{"formula": "zincblende BiGa(110)", "case": "6.7 Å thin film", "xc": "DFT-r2SCAN", "remark": "doubtful", "vacuum work function [eV]": 4.2}
{"formula": "O₂Ti", "sg": "P3₂21, trigonal", "xc": "DFT-r2SCAN", "a [Å]": 5.720, "lattice parameter c [Å]": 6.284, "calculated density [g/cc]": 2.234, "⟨d_NN⟩ [Å]": 1.812, "avg. distance from Ti to its 4 NNs [Å]": 1.812, "experimental value": "O2Ti (rutile, P42/mnm): density 4260 kg/m³ (298 K)"}